We ran r2SCAN on a tantalum-on-vanadium substitution (Ta_V) in Rb2VCl5Br (I4mm) (1 in 4) and found that its lattice constant a is 7.133 Å, its lattice constant c is 10.19 Å, its mean distance from the doped site to its 6 nearest neighbours is 2.387 Å and its change in volume per atom is 2.342 %.
We ran r2SCAN on a chlorine-on-boron substitution (Cl_B) (9-fold site) in Ti3B4 (C2/m) (1 in 20) and found that its lattice constant a is 4.478 Å, its lattice constant b is 13.80 Å, its lattice constant c is 3.062 Å, its mean distance from the doped site to its 2 nearest neighbours is 2.204 Å and its change in volume per atom is 1.866 %.
We ran HSE06 on a niobium-on-calcium substitution (Nb_Ca) in CaAl2O4 (P2_1/m) (1 in 4) and found that its lattice constant a is 5.527 Å, its lattice constant b is 3.742 Å, its lattice constant c is 7.042 Å, its mean distance from the doped site to its 7 nearest neighbours is 2.382 Å and its change in volume per atom is -1.077 %.
We ran r2SCAN on In3PAs2 (P-3m1) and found that its lattice constant a is 3.968 Å, its lattice constant c is 9.773 Å, its density is 6.545 g/cm³, its mean distance to the nearest neighbour is 2.793 Å and its shortest distance between two atoms is 2.762 Å.
We ran PBEsol on RuCoCu2Al5 (Imm2) and found that its lattice constant a is 4.011 Å, its lattice constant b is 12.32 Å, its lattice constant c is 5.632 Å, its density is 5.037 g/cm³, its mean distance to the nearest neighbour is 2.436 Å and its shortest distance between two atoms is 2.360 Å.
When a bismuth-on-strontium substitution (Bi_Sr) in Sr3FeN3 (P6_3/m) (1 in 12) is calculated with r2SCAN, the lattice constant a is 7.580 Å, the lattice constant c is 5.384 Å, the mean distance from the doped site to its 5 nearest neighbours is 3.040 Å and the change in volume per atom is 0.378 %.
When a hafnium-on-yttrium substitution (Hf_Y) (site 3 of 3) in Mg4Y5Ag (P4/mmm) (1 in 20) is calculated with r2SCAN, the lattice constant a is 3.752 Å, the lattice constant c is 18.83 Å, the mean distance from the doped site to its 14 nearest neighbours is 3.336 Å and the change in volume per atom is -1.209 %.
We ran PBEsol on a (110) surface slab of YScAgCu (about 10 Å thick) and found that its lattice constant a is 4.826 Å, its lattice constant b is 6.824 Å, its mean distance to the nearest neighbour is 2.737 Å and its height between the outermost atoms is 7.856 Å.
When an antimony-on-selenium substitution (Sb_Se) (site 3 of 3) in ZrSn2Se6 (P-3m1) (1 in 24) is calculated with r2SCAN+D3(BJ), the lattice constant a is 3.812 Å, the lattice constant c is 18.85 Å, the mean distance from the doped site to its 3 nearest neighbours is 2.910 Å and the change in volume per atom is 0.978 %.
When a cobalt-on-aluminum substitution (Co_Al) in Ag2Al2Se3Te (C2) (25% Co) is calculated with r2SCAN, the lattice constant a is 12.70 Å, the lattice constant b is 5.994 Å, the lattice constant c is 6.058 Å, the mean distance from the doped site to its 4 nearest neighbours is 2.419 Å and the change in volume per atom is -1.522 %.
We ran HSE06+D3 on AgGaP2S6 (C2) and found that its lattice constant a is 6.041 Å, its lattice constant b is 10.47 Å, its lattice constant c is 6.892 Å, its density is 3.434 g/cm³, its mean distance to the nearest neighbour is 2.141 Å and its β of the conventional cell is 106.6 °.
We ran r2SCAN on a nickel-on-palladium substitution (Ni_Pd) in Ca2Pd2Cu (C2/m) (1 in 12) and found that its lattice constant a is 7.013 Å, its lattice constant b is 8.569 Å, its lattice constant c is 4.267 Å, its mean distance from the doped site to its 10 nearest neighbours is 2.834 Å and its change in volume per atom is -0.836 %.
When a (11-20) surface slab of Mn2FeCo (about 7 Å thick) is calculated with PBEsol (remark: doubtful), the lattice constant a is 4.204 Å, the lattice constant b is 8.084 Å, the mean distance to the nearest neighbour is 2.343 Å and the height between the outermost atoms is 6.579 Å.
We ran r2SCAN on a cobalt-on-manganese substitution (Co_Mn) in MnNi3 (P6_3/mmc) (1 in 6) and found that its lattice constant a is 5.015 Å, its lattice constant c is 4.079 Å, its mean distance from the doped site to its 12 nearest neighbours is 2.485 Å and its change in volume per atom is -1.302 %.
When ZrTi2Sn2Se10 (C2/m) is calculated with r2SCAN+D3(BJ), the lattice constant a is 13.85 Å, the lattice constant b is 3.712 Å, the lattice constant c is 14.38 Å, the density is 5.460 g/cm³, the mean distance to the nearest neighbour is 2.609 Å and the β of the conventional cell is 91.99 °.
When NbPtGe (P2_1/m) is calculated with r2SCAN, the lattice constant a is 6.660 Å, the lattice constant b is 3.848 Å and the lattice constant c is 11.33 Å.
When Sc3BiC (R-3m) is calculated with r2SCAN (remark: doubtful: the k-mesh, or the interpolation on it, may be too coarse), the lattice constant a is 6.445 Å and the lattice constant c is 7.902 Å.
We ran PBEsol on Co2Al (Cmmm) and found that its lattice constant a is 3.977 Å, its lattice constant b is 12.00 Å, its lattice constant c is 2.771 Å, its density is 7.273 g/cm³, its mean distance to the nearest neighbour is 2.418 Å and its shortest distance between two atoms is 2.416 Å.
We ran r2SCAN on Sc4CoAl3 (P4/mmm) and found that its lattice constant a is 3.284 Å and its lattice constant c is 13.66 Å.
When CdIn2O4 (I4_1/amd) is calculated with r2SCAN, the lattice constant a is 6.524 Å and the lattice constant c is 9.223 Å.
We ran r2SCAN on SrWO4 (C2/c) and found that its lattice constant a is 7.681 Å, its lattice constant b is 11.93 Å and its lattice constant c is 5.432 Å.
We ran r2SCAN on an oxygen-on-nitrogen substitution (O_N) in La4NS3Cl3 (P6_3mc) (1 in 4) and found that its lattice constant a is 9.430 Å, its lattice constant c is 7.048 Å, its mean distance from the doped site to its 4 nearest neighbours is 2.369 Å and its change in volume per atom is -0.295 %.
We ran r2SCAN on Ag7Sn (Fm-3m) and found that its lattice constant a is 8.316 Å.
When S substituting for Se (site 3 of 7) in Nb2W2Se7Te (P1) (1 in 14) is calculated with r2SCAN+D3(BJ), the lattice constant a is 3.403 Å, the lattice constant b is 5.895 Å, the lattice constant c is 13.46 Å, the mean distance from the doped site to its 3 nearest neighbours is 2.439 Å and the change in volume per atom is -0.707 %.